DFT (r2SCAN) run on amorphous In-Ga-Zn-O (In:Ga:Zn = 2:3:1), Ga atom (neighbours O at 1.84, 1.87, 1.88 and 1.88 Å; nearest metal Ga at 3.23 Å; 4.31 Å from the defect) at an O vacancy with one H 4.0 Å away (charge 0; as H on metal; the missing O was bonded to 2 In and 2 Ga; the metals nearest to the vacant site are In at 1.7 Å, Zn at 1.8 Å, Ga at 2.2 Å, Ga at 3.2 Å and Ga at 3.6 Å) (remark: not checked against measurements; a learned potential made the glass; it may ionize in a larger cell; this method's Ga and In couplings were 30 to 70% too small in two measured radicals; the isotropic part lacks core polarization; this form is never the stable one in HSE06) finished: isotropic ⁶⁹Ga hyperfine coupling = 115 MHz, principal ⁶⁹Ga hyperfine value (smallest in size) = 112 MHz, principal ⁶⁹Ga hyperfine value (middle in size) = 112 MHz, principal ⁶⁹Ga hyperfine value (largest in size) = 121 MHz
r²SCAN+rVV10 run on bare bixbyite Y2O3(111), etch step Br2(g) → Br (on 1 O) + Br (on 3 Y) (Br2 breaking its Br-Br bond), 1.94 nm² cell finished: highest occupied level of the slab (before the step, relative to vacuum) = -5.72 eV, lowest unoccupied level of the slab (before the step, relative to vacuum) = -2.22 eV, change in the cell's outward dipole (with the products adsorbed, from the surface before the step) = -0.26 e Å
r²SCAN+rVV10//rev-vdW-DF2 run on AlH2Cp adsorbed on Al-terminated D023-ZrAl3(110) (remark: the same calculation in rev-vdW-DF2 missed its lab check) finished: formation energy (against AlH2Cp(g)) = -2.67 eV, formation energy (against Al(s), CH4(g) and H2(g)) = 4.74 eV
DD-r²SCAN run on monoclinic gallium(III) oxide, vacancy–Ca complex (Vac_Ga–Ca_Ga), at Ga sites with 4 O neighbors (average 1.84 Å) and 6 O neighbors (average 2.00 Å), spin moment 2 μB in the 0 charge state and 1 μB in the -1 charge state (remark: the same atoms are lower as another defect; the host also self-traps holes; such values missed their lab check) finished: emission width at 0 K (hole capture at charge -1) = 0.54 eV
hybrid DFT (HSE06) run on GeO2/Ge(001), O atom (bonded to 2 Ge at 1.72 to 1.76 Å with an angle of 152°; 1.7 Å from the defect's centre; 5.3 Å into the amorphous GeO2 from the other interface) at a Ge dangling bond (backed by three O) (charge +1; 4.4 Å into the amorphous GeO2 from the interface) in a stack (remark: one small model of the interface; atoms move off their sites) finished: intrinsic-atomic-orbital (IAO) charge of O (ground state) = -0.83 e
DFT (r2SCAN) run on InSb (indium antimonide) (F-43m, No. 216), sheared along [-1-12] on (111), cell otherwise free to relax finished: stiffness of the softest long-wavelength acoustic wave (at 28% shear strain) = 1.6 GPa
PBEsol ΔSCF on HSE06 geometries run on all-amorphous ZrO2-on-Al2O3 stack, Al atom (bonded to 4 O at 1.71 to 1.72 Å; 2.2 Å from the defect's centre; 1.5 Å into the amorphous Al2O3 from the interface) at an O vacancy (charge +2; 2.0 Å into the amorphous Al2O3 from the interface) in a stack (remark: atoms' shifts narrowly missed their lab check; one small model of the interface; includes a wider rearrangement of the stack; the frozen core made Al's shifts 12% off in test molecules) finished: core-level Al 2p binding-energy shift (relative to the same atom without the defect) = 0.21 eV, initial-state part of the Al 2p shift (relative to the same atom without the defect) = 0.18 eV, final-state (screening) part of the Al 2p shift (relative to the same atom without the defect) = 0.03 eV
harmonic transition-state theory on optB88-vdW//rev-vdW-DF2 run on reaction Rh(acac)(cod)* → Rh(acac)* + cod* on Rh(111) precovered with 23.5 B per nm², 1.57 nm² cell, acac: acetylacetonate, cod: 1,5-cyclooctadiene (remark: the same calculation in rev-vdW-DF2 missed its lab check on clean surfaces' barriers; the layer has a lower arrangement that the search missed; the barrier may be far too high, as the path may not begin at the reactant's lowest pose; the surface itself rearranges; the layer rearranges into a higher form than its reference, and a lower one may exist; the search may have missed a lower arrangement of the layer; the path may rise further; only an estimate, as no saddle converged; may be too fast, as any rise to the separated fragments isn't counted) finished: log10 of the reaction probability per collision from the gas (300 °C) = 0.0